Calculated properties

We ran PET-OMAD-S (machine-learned potential) on Sn3LaP4 (Pm-3m) and found that its Hill shear modulus is 21.49 GPa, its VRH-averaged elastic modulus E is 58.39 GPa, its frequency of the highest optical mode at Γ in the computed cell is 288.9 1/cm, its ν (Hill average) is 0.358, its polycrystalline longitudinal elastic wave velocity vl is 4.180 km/s and its shear sound speed (polycrystalline) is 1.964 km/s.
When BaHOAt (C2/m) is calculated with AM05, the electron effective mass m* is 0.29 mₑ.
When Al2SiTe (I-42d) is calculated with DFT (PBEsol), the lowest zone-center optical phonon frequency (negative if imaginary) is 69.34 1/cm, the κl,avg (300 K) is 13.36 W/(m·K), the lattice thermal conductivity κ⊥ (normal to c) at 300 K is 13.60 W/(m·K), the lattice contribution to the c-axis thermal conductivity at 300 K is 12.88 W/(m·K) and the orientation-averaged phonon thermal conductivity at 300 K for isotopically pure material is 13.86 W/(m·K).
We ran DFT (PBEsol) on MgScSe2 (P4/mmm) and found that its electronic density of states near the Fermi level (within about 0.2 eV) is 0.401 states/eV per atom, its mean magnitude of the group velocity on the Fermi surface is 5.978 10⁵ m/s, its Hill shear modulus is 40.71 GPa, its VRH-averaged elastic modulus E is 103.2 GPa, its c11 is 134.5 GPa and its c12 is 61.46 GPa.
We ran PET-OMAD-S (machine-learned potential) on Cu2Te (P63/mmc) (remark: without LO-TO splitting) and found that its highest phonon wavenumber at q = 0 (without LO–TO splitting) is 218 1/cm.
We ran r2SCAN meta-GGA on Al4Pt2Ru (R-3m) (uniaxial strain ε = +2% along [0001]) and found that its a-axis lattice constant is 4.191 angstrom, its c is 21.01 angstrom, its crystal density is 9.339 g/cm³, its mean nearest-neighbour distance is 2.559 angstrom, its shortest Ru nearest-neighbour distance is 2.587 angstrom and its longest Ru bond length in the first coordination shell is 2.990 angstrom.
When Au3Na2KC6 (C2/m) is calculated with DFT (PBEsol), the direction-averaged hole mass mh (harmonic mean) is 0.753 mₑ, the Hill shear modulus is 21.94 GPa, the VRH-averaged elastic modulus E is 56.66 GPa, the frequency of the highest optical mode at Γ in the computed cell is 1992 1/cm, the alloy formation enthalpy from the P4/mmm parent compounds NaAuC2 and KAuC2 is 15.12 meV per atom and the ν (Hill average) is 0.291.
We ran SOGGA on Pb2In2KCs (P4mm) (strained +3.38% in shear between [100] and [001]) (remark: doubtful) and found that its electronic density of states near the Fermi level (within about 0.2 eV) is 0.163 states/eV per atom.
We ran r2SCAN meta-GGA on Al2Os2LaB (P4/mmm) and found that its electronic density of states near the Fermi level (within about 0.2 eV) is 0.324 states/eV per atom, its unscreened plasma energy averaged over polarisation directions is 2.821 eV, its basal-plane Drude plasma energy ħω_p is 2.602 eV, its intraband plasma frequency ωp (E ∥ c) is 3.215 eV, its ρ × λ (directional average) is 26.94 10⁻¹⁶ Ω m² and its resistivity–mean free path product in the basal plane is 27.05 10⁻¹⁶ Ω m².
We ran DFT-LDA on TiRuWN3 (P-6) and found that its electronic density of states near the Fermi level (within about 0.2 eV) is 0.458 states/eV per atom.
We ran r2SCAN+D3(BJ) on PtHf2S4Se2 (P3m1) (remark: without LO-TO splitting) and found that its highest phonon wavenumber at q = 0 (without LO–TO splitting) is 329 1/cm.
We ran TASK on TiLi2Na2O4 (C2/m) (remark: doubtful) and found that its direction-averaged hole mass mh (harmonic mean) is 1.457 mₑ.
We ran HSE06 hybrid DFT on VGaO4 (Cmcm) and found that its calculated minimum vertical band gap is 4.845 eV.
When MoCoN2 (P6_3/mmc) is calculated with WC, the net spin moment is 0.7 μ_B/atom.
We ran rev-vdW-DF2 on SnCeO4 (P4/mmm) (under biaxial strain of -4.5% in the (001) plane) and found that its calculated minimum vertical band gap is 0.971 eV.
We ran PBE0 on ZnRb2SiTe4 (I-42m) (remark: without LO-TO splitting) and found that its highest phonon wavenumber at q = 0 (without LO–TO splitting) is 368 1/cm.